Task: estimate the transition-state theory on r2SCAN+rVV10 result for (cyclopentadienyl)tris(dimethylamido)hafnium adsorbed on a full inhibitor layer of aniline (bound by aniline → C6H6N* + ½ H2; 2.0 per nm²), less one molecule per cell, on pristine W(110) (1.48 nm² supercell, gas pressure 10 Pa) (remark: not checked against measurements; with estimated vibrations).
Answer: log10 of the equilibrium fractional coverage by the intact molecule, ignoring reactions (250 °C) 0.0

Q: What does transition-state theory on rev-vdW-DF2//r2SCAN+rVV10 give for MoCl5 adsorbed on a-SiO$_2$ with a Si-CH$_3$ coverage of 4.1 nm⁻² (1.45 nm² supercell, gas pressure 10 Pa) (remark: not checked against measurements; one patch of a glass that a learned potential made; the slab may have a lower form)?
A: The log10 of the equilibrium fractional coverage by the intact molecule, ignoring reactions (250 °C) is -9.1.

Q: What does transition-state theory on ωB97M-V//r2SCAN+rVV10 give for tricarbonyl(2,3-dimethylbutadiene)ruthenium adsorbed on amorphous HfO2 with 6.7 OH per nm² (1.19 nm² cell, gas at 10 Pa) (remark: not checked against measurements; one patch of a glass that a learned potential made)?
A: The log10 of the equilibrium fractional coverage by the intact molecule, ignoring reactions (250 °C) is -3.9.

Q: What does transition-state theory on optB88-vdW//r2SCAN+rVV10 give for Mo(CO)6 adsorbed on a full inhibitor layer of benzenethiol (bound by PhSH + OH* → C6H5S* + H2O; 2.7 per nm²), less one molecule per cell, on a-Al$_2$O$_3$ slab with 7.2 surface OH per nm² (1.11 nm² supercell, gas pressure 10 Pa) (remark: not checked against measurements; a better pose may have been missed; one patch of a glass that a learned potential made; the slab has a lower form; with estimated vibrations)?
A: The log10 of the equilibrium fractional coverage by the intact molecule, ignoring reactions (250 °C) is -5.9.

Q: What does transition-state theory on r2SCAN+rVV10 give for RuO4 adsorbed on a full inhibitor layer of trichloro(propyl)silane (bound by Si(nPr)Cl3 + H* → SiC3H7Cl2* + HCl; 2.6 per nm²) on NH$_2$/NH-terminated amorphous Si$_3$N$_4$ (4.3 NH$_2$/nm², 4.3 NH/nm²) (1.16 nm² supercell, gas pressure 10 Pa) (remark: not checked against measurements; one patch of a glass that a learned potential made; the slab has a lower form; with estimated vibrations)?
A: The log10 of the equilibrium fractional coverage by the intact molecule, ignoring reactions (250 °C) is -7.9.

Q: What does transition-state theory on optB88-vdW//r2SCAN+rVV10 give for tricarbonyl(trimethylenemethane)ruthenium adsorbed on a full inhibitor layer of benzenethiol (bound by PhSH → C6H5* + S* + ½ H2; 1.9 per nm²) on bare Ru(0001) (1.57 nm² cell, gas at 10 Pa) (remark: not checked against measurements; it binds more strongly between the inhibitors; rates may be too high at low temperature; with estimated vibrations)?
A: The log10 of the equilibrium fractional coverage by the intact molecule, ignoring reactions (250 °C) is -7.6.

Q: What does transition-state theory on r2SCAN+rVV10 give for H2O adsorbed on a full inhibitor layer of 3-hexyne (bound by hexyne → C6H9* + ½ H2; 3.3 per nm²) on pristine Mo(110) (1.54 nm² supercell, gas pressure 10 Pa) (remark: this method missed its lab check on layers' densities and losses)?
A: The log10 of the equilibrium fractional coverage by the intact molecule, ignoring reactions (250 °C) is -7.7.

Task: estimate the transition-state theory on r2SCAN+rVV10 result for H2 adsorbed on Cu(100), with half a layer of Cl in fourfold hollows (c(2×2)) (1.01 nm² supercell, gas pressure 10 Pa) (remark: not checked against measurements).
Answer: log10 of the equilibrium fractional coverage by the intact molecule, ignoring reactions (250 °C) -6.8